WC predicts that TiNi4(110) surface in I4/m, tetragonal (4.0 Å thick) (remark: doubtful: the average over energy may be far from the value at the Fermi level itself, and can even change the other way) has a near-Fermi-level density of states (DOS, window half-width ≈ 0.2 eV) of 1.487 states/eV per atom.
MACE-MPA-0 (machine-learned potential) predicts that O incorporated on the N sublattice (site 4 of 4) in In2Ga3AlN6 in R3, rhombohedral (substituted fraction x = 1/12) has a ΔE_sub of -2.08 eV.
HSE06 hybrid DFT predicts that F incorporated on the O sublattice (4-fold site) in M-type GdTaO4 in C2/c, monoclinic (12.5% F-doped) has a computed largest eigenvalue gap in the neighborhood of the Fermi level of 4.470 eV, a computed HOMO-LUMO gap of 0.964 eV and a largest local spin magnetic moment μ_spin of 6.924 Bohr magnetons.
DFT (PBEsol) predicts that a neutral Mg vacancy in MgGa2SnN4 in Pm, monoclinic (32-atom supercell, elemental reference states) has a formation energy of 6.60 eV.
HSE06 hybrid DFT gives Sr2InGa3S8 in P222 a computed band gap of 3.81 eV.
HSE06 hybrid DFT predicts that the (100) surface of CePd2Si2 in I4/mmm (4.1 Å film) (remark: doubtful: it includes the strain energy of another functional's geometry) has a specific surface energy of 1.49 J m⁻².
DFT (PBEsol) predicts that Se substituting for P in Cr6AlP in Pm-3 (1 in 4) has a near-Fermi-level density of states (DOS, window half-width ≈ 0.4 eV) of 0.712 states/eV per atom.
DFT (PBEsol) gives Y3Pt2PdIn2Sn(010) surface in Amm2, orthorhombic (19.9 Å thick) a WF of 3.59 eV.
HSE06 hybrid DFT gives Y substituting for Zr (site 1 of 4) in Zr5Te6 in P-3m1 (1 in 15) a near-Fermi-level density of states (DOS, window half-width ≈ 0.4 eV) of 0.462 states/eV per atom.
DFT (PBEsol) gives a neutral Cr vacancy in CrCoAl5 in P4/mmm, tetragonal (28-atom supercell) a near-Fermi-level density of states (DOS, window half-width ≈ 0.4 eV) of 0.445 states/eV per atom, a spin polarization near E_F of 7.12 %, a net spin magnetization integrated over the cell of 6.491 Bohr magnetons and a largest local spin magnetic moment μ_spin of 2.337 Bohr magnetons.
HSE06 hybrid DFT gives Ge substituting for Al (site 4 of 4) in Ga4Al4AsSb7 in Cm (1 in 12) (remark: doubtful: it includes the strain energy of another functional's geometry) a ΔE_sub of 1.68 eV.
HSE06 hybrid DFT gives Ba2CdS3 in Pnma, orthorhombic a computed largest eigenvalue gap in the neighborhood of the Fermi level of 3.186 eV and a computed HOMO-LUMO gap of 3.186 eV.